First-principles data

compound; system; method; remark; result
NH3* → NH2* + H* on Mo(321) already carrying 10.8 × 10¹⁴ F adatoms/cm²; 1.11 nm² cell; optB88-vdW//rev-vdW-DF2; "the same calculation in rev-vdW-DF2 missed its lab check on clean surfaces' barriers; any barrier to entering the layer is left out"; E_TS − E(gas-phase reactant) 0.26 eV
reaction Rh(acac)(cod)* → Rh(acac)* + cod* on Rh(211) precovered with 7.9 O per nm²; 1.78 nm² cell, acac: acetylacetonate, cod: 1,5-cyclooctadiene; r²SCAN+rVV10//rev-vdW-DF2; "the same calculation in rev-vdW-DF2 missed its lab check on clean surfaces' barriers; the surface itself rearranges; any barrier to entering the layer is left out; DFT didn't follow the whole path; the slab's lower magnetic state isn't used"; E_TS − E(gas-phase reactant) -0.63 eV
reaction HI* → H* + I* on Ru(0001) precovered with 1.3 cod per nm²; 1.59 nm² cell, cod: 1,5-cyclooctadiene; RPBE//rev-vdW-DF2; "any barrier to entering the layer is left out; the saddle is mainly another motion than the bond's breaking"; E_TS − E(gas-phase reactant) 0.05 eV
Ir(acac)(CO)2* → Ir(acac)(CO)* + CO* step on iridium (211) bearing 4.4 Al per nm²; 1.82 nm² cell, acac: acetylacetonate; r²SCAN+rVV10//rev-vdW-DF2; "the same calculation in rev-vdW-DF2 missed its lab check on clean surfaces' barriers; only an estimate, as no saddle converged"; "E_TS − E(gas-phase reactant) -3.66 eV; transition-state energy relative to that on the clean surface, both referenced to the gas phase 1.44 eV"